DFT results

Task: estimate the PBEsol result for Cr5Al (P4/mmm, #123) (remark: doubtful).
Answer: magnetization M 0.41 Bohr magnetons per atom

Task: estimate the PBEsol result for a sheet of Ni2SeS3.
Answer: conduction band minimum below the vacuum level 5.11 eV

Task: estimate the MACE-MPA-0 (machine-learned potential) result for the (11-20) face of Ca2NCl (P63/mmc, #194) (5.4 Å slab).
Answer: surface formation energy 0.89 J m-2

Task: estimate the EAM (force field) result for the (10-11) face of Ti2Ta (P6/mmm, #191) (6.8 Å slab) (remark: doubtful: the cells may differ in a second way, such as a distortion that only some of them made, so their differences needn't come from the stated change).
Answer: surface formation energy 1.43 J m-2

Task: estimate the r²SCAN result for the (010) surface of GaAlAsSb (Cm) (10.6 Å film).
Answer: vacuum work function 4.47 eV

Task: estimate the LDA result for the (010) surface of CaAs2 (Pnma) (3.8 Å film).
Answer: ionization potential 4.80 eV

Q: What does HSE06 give for the (100) surface of Au2Ag2SnBi (I4mm) (8.3 Å film)?
A: The average DOS within approximately ±0.2 eV of the Fermi level is 0.345 states/eV per atom.

Q: What does LDA give for Na_Sr in SrIrRh2Ga4 (R-3m, #166) (substitution level 1/4) (remark: doubtful: it includes the strain energy of another functional's geometry)?
A: The energy of substitution is 1.64 eV.

Q: What does BLYP give for CaMnFeSi2 (I-4m2, #119)?
A: The calculated band gap E_g is 0.00 eV.

Task: estimate the PBEsol result for neutral V_Ba (9-fold site) in Ba8IrO2 (P-1, #2) (33-atom host supercell, chemical potentials taken from the elemental phases).
Answer: formation energy 1.78 eV

Task: estimate the GAM result for Cu6InGa (P-6m2).
Answer: average DOS within approximately ±0.4 eV of the Fermi level 0.288 states/eV per atom

Q: What does HSE06 give for C_N (site 2 of 6) in Zr4TiNbN6 (P3m1, #156) (substitution level 1/24) (remark: doubtful: the cells may differ in a second way, such as a distortion that only some of them made, so their differences needn't come from the stated change)?
A: The average DOS within approximately ±0.4 eV of the Fermi level is 0.296 states/eV per atom.

Q: What does PBEsol give for MgCuP (F-43m, #216)?
A: The incompressibility is 88 GPa.

Task: estimate the r2SCAN+rVV10 result for a neutral Bi-on-Ni antisite (12-fold site) in Ni5GaBi (P4/mmm) (28-atom cell, from the pure elements).
Answer: formation energy 3.53 eV

Task: estimate the HSE06 result for Ta4SiSe8 (F-43m, #216) (remark: doubtful: it includes the strain energy of another functional's geometry).
Answer: enthalpy of formation -0.75 eV atom⁻¹

Task: estimate the r2SCAN+SOC result for the (10-10) face of Rb2LiCrI6 (P-3m1, #164) (6.8 Å slab).
Answer: ionization potential 5.40 eV